Computed values

We ran DFT-r2SCAN on an O atom (bonded to 2 In and 2 Zn; 3.93 Å from the defect) at interstitial H (charge -1; as a hydroxyl; nearest metals Ga at 2.4 Å, In at 2.5 Å, In at 2.8 Å, In at 3.2 Å and Zn at 3.3 Å) in InGaZnO4 quenched into the amorphous state at 3 K ps⁻¹ (remark: not checked against measurements; a learned potential made the glass; it may ionize in a larger cell; metals trap two of the electrons, and in HSE06 such forms are almost never as stable as charge +1; includes a lasting rearrangement of the glass; without the cell's charged background, about 0.2 eV higher per unit of positive charge; with the core hole its sign may differ) and found that its O 1s XPS binding energy shift (initial-state approximation) referenced to the mean of all O sites in the defect-free film is 0.22 eV and its O 1s binding energy shift in the initial-state approximation, relative to the same atom without the defect is -0.11 eV. When an O atom (bonded to 2 In and 2 Zn; 3.26 Å from the defect) at an O vacancy holding one H (charge +1; as H on metal; the missing O was bonded to 2 In and 2 Zn; nearest metals In at 2.0 Å, Zn at 2.2 Å, In at 2.3 Å, Zn at 2.6 Å and In at 3.4 Å) in a-InGaZnO (In:Ga:Zn = 4:2:3) is calculated with DFT-r2SCAN (remark: not checked against measurements; a learned potential made the glass; without the cell's charged background, about 0.2 eV higher per unit of positive charge; with the core hole its sign may differ), the O 1s XPS binding energy shift (initial-state approximation) referenced to the mean of all O sites in the defect-free film is 0.07 eV and the O 1s binding energy shift in the initial-state approximation, relative to the same atom without the defect is 0.13 eV. We ran DFT-r2SCAN on an O atom (bonded to 1 In and 3 Zn; 2.55 Å from the defect) at an O vacancy holding two H (charge +2; as one H on metal and a hydroxyl; the missing O was bonded to 2 In and 2 Zn; nearest metals Zn at 1.9 Å, In at 2.0 Å, In at 2.3 Å, Zn at 3.0 Å and Zn at 3.5 Å) in amorphous ternary oxide containing indium and zinc in a mole ratio of 1 to 2 (remark: not checked against measurements; a learned potential made the glass; without the cell's charged background, about 0.2 eV higher per unit of positive charge; with the core hole its sign may differ) and found that its O 1s XPS binding energy shift (initial-state approximation) referenced to the mean of all O sites in the defect-free film is 0.09 eV and its O 1s binding energy shift in the initial-state approximation, relative to the same atom without the defect is 0.27 eV. We ran DFT-r2SCAN on an O atom (bonded to 2 In and 1 Zn; 3.90 Å from the defect) at an O vacancy holding two H (charge +2; as one H on metal and a hydroxyl; the missing O was bonded to 1 In and 3 Zn; nearest metals Zn at 1.9 Å, Zn at 2.0 Å, Zn at 2.4 Å, In at 2.6 Å and Ga at 3.1 Å) in a-InGaZnO (In:Ga:Zn = 1:1:4) (remark: not checked against measurements; a learned potential made the glass; without the cell's charged background, about 0.2 eV higher per unit of positive charge; with the core hole its sign may differ) and found that its O 1s XPS binding energy shift (initial-state approximation) referenced to the mean of all O sites in the defect-free film is -0.30 eV and its O 1s binding energy shift in the initial-state approximation, relative to the same atom without the defect is -0.12 eV. When an O atom (bonded to 2 Ga; to 1 In and 2 Ga without the defect; 2.58 Å from the defect) at an O vacancy holding one H (charge -1; as H on metal; the missing O was bonded to 1 In, 1 Ga and 1 Zn; nearest metals In at 2.2 Å, In at 2.6 Å, Ga at 3.3 Å, Zn at 3.6 Å and Ga at 3.8 Å) in amorphous In-Ga-Zn oxide (In:Ga:Zn = 2:1:1) is calculated with DFT-r2SCAN (remark: not checked against measurements; a learned potential made the glass; it may ionize in a larger cell; metals trap two of the electrons, and in HSE06 such forms are almost never as stable as charge +1; includes a lasting rearrangement of the glass; without the cell's charged background, about 0.2 eV higher per unit of positive charge; with the core hole its sign may differ), the O 1s XPS binding energy shift (initial-state approximation) referenced to the mean of all O sites in the defect-free film is -0.90 eV and the O 1s binding energy shift in the initial-state approximation, relative to the same atom without the defect is -0.77 eV. We ran DFT-r2SCAN on an O atom (bonded to 3 In; 3.78 Å from the defect) at an O vacancy (charge +2; the missing O was bonded to 2 In and 1 Ga; nearest metals In at 2.0 Å, In at 2.4 Å, Ga at 2.6 Å, Ga at 3.0 Å and Ga at 3.4 Å) in a-InGaZnO (In:Ga:Zn = 3:2:1) (remark: not checked against measurements; a learned potential made the glass; without the cell's charged background, about 0.2 eV higher per unit of positive charge; with the core hole its sign may differ) and found that its O 1s XPS binding energy shift (initial-state approximation) referenced to the mean of all O sites in the defect-free film is -0.18 eV and its O 1s binding energy shift in the initial-state approximation, relative to the same atom without the defect is -0.31 eV. We ran DFT-r2SCAN on an O atom (bonded to 3 In; 2.68 Å from the defect) at an O vacancy (charge +2; the missing O was bonded to 4 In; nearest metals In at 2.2 Å, In at 2.2 Å, In at 2.7 Å, In at 3.4 Å and In at 3.7 Å) in a-InGaZnO (In:Ga:Zn = 4:1:1) (remark: not checked against measurements; a learned potential made the glass; includes a lasting rearrangement of the glass; without the cell's charged background, about 0.2 eV higher per unit of positive charge; with the core hole its sign may differ) and found that its O 1s XPS binding energy shift (initial-state approximation) referenced to the mean of all O sites in the defect-free film is -0.31 eV and its O 1s binding energy shift in the initial-state approximation, relative to the same atom without the defect is -0.10 eV. When an O atom (bonded to 4 In; 3.94 Å from the defect) at interstitial H (charge +1; as a hydroxyl; nearest metals In at 2.6 Å, In at 2.6 Å, In at 2.9 Å, In at 3.0 Å and In at 3.2 Å) in non-crystalline In2O3 is calculated with DFT-r2SCAN (remark: not checked against measurements; a learned potential made the glass; without the cell's charged background, about 0.2 eV higher per unit of positive charge; with the core hole its sign may differ), the O 1s XPS binding energy shift (initial-state approximation) referenced to the mean of all O sites in the defect-free film is 0.44 eV and the O 1s binding energy shift in the initial-state approximation, relative to the same atom without the defect is 0.17 eV. We ran DFT-r2SCAN on an O atom (bonded to 2 In and 1 Ga; 2.54 Å from the defect) at an O vacancy holding one H (charge -1; as H on metal; the missing O was bonded to 3 Ga; nearest metals Ga at 1.4 Å, Zn at 2.0 Å, Ga at 2.3 Å, Zn at 3.0 Å and Ga at 3.2 Å) in a-InGaZnO (In:Ga:Zn = 1:2:1) (remark: not checked against measurements; a learned potential made the glass; metals trap two of the electrons, and in HSE06 such forms are almost never as stable as charge +1; without the cell's charged background, about 0.2 eV higher per unit of positive charge; with the core hole its sign may differ) and found that its O 1s XPS binding energy shift (initial-state approximation) referenced to the mean of all O sites in the defect-free film is -0.13 eV and its O 1s binding energy shift in the initial-state approximation, relative to the same atom without the defect is 0.12 eV. We ran DFT-r2SCAN on an O atom (bonded to 4 In; 3.30 Å from the defect) at an O vacancy (charge +2; the missing O was bonded to 4 In; nearest metals In at 2.2 Å, In at 2.5 Å, In at 2.6 Å, In at 2.6 Å and In at 3.7 Å) in a-InGaZnO (In:Ga:Zn = 10:1:1) (remark: not checked against measurements; a learned potential made the glass; without the cell's charged background, about 0.2 eV higher per unit of positive charge; with the core hole its sign may differ) and found that its O 1s XPS binding energy shift (initial-state approximation) referenced to the mean of all O sites in the defect-free film is -0.25 eV and its O 1s binding energy shift in the initial-state approximation, relative to the same atom without the defect is 0.08 eV. When an O atom (neighbours Zn at 1.94 Å (which has 4 O), In at 2.10 Å (5 O), In at 2.16 Å (5 O), Zn at 2.21 Å (4 O); 2.56 Å from the defect) at interstitial H (charge -1; as H on metal; nearest metals Zn at 1.6 Å, In at 2.1 Å, Zn at 2.6 Å, Zn at 3.2 Å and Zn at 3.2 Å) in amorphous ternary oxide containing indium and zinc in a mole ratio of 1 to 5 is calculated with DFT-r2SCAN (remark: not checked against measurements; a learned potential made the glass; usually not the lowest form at this charge; without the cell's charged background, about 0.2 eV higher per unit of positive charge; with the core hole its sign may differ), the O 1s XPS binding energy shift (initial-state approximation) referenced to the mean of all O sites in the defect-free film is 0.20 eV and the O 1s binding energy shift in the initial-state approximation, relative to the same atom without the defect is -0.80 eV. When an O atom (bonded to 1 In and 2 Zn; 3.83 Å from the defect) at an O vacancy holding two H (charge +2; as one H on metal and a hydroxyl; the missing O was bonded to 2 In and 1 Zn; nearest metals Zn at 1.9 Å, In at 2.0 Å, In at 2.3 Å, In at 3.2 Å and In at 3.4 Å) in amorphous ternary oxide containing indium and zinc in a mole ratio of 1 to 1 is calculated with DFT-r2SCAN (remark: not checked against measurements; a learned potential made the glass; without the cell's charged background, about 0.2 eV higher per unit of positive charge; with the core hole its sign may differ), the O 1s XPS binding energy shift (initial-state approximation) referenced to the mean of all O sites in the defect-free film is -0.33 eV and the O 1s binding energy shift in the initial-state approximation, relative to the same atom without the defect is 0.03 eV.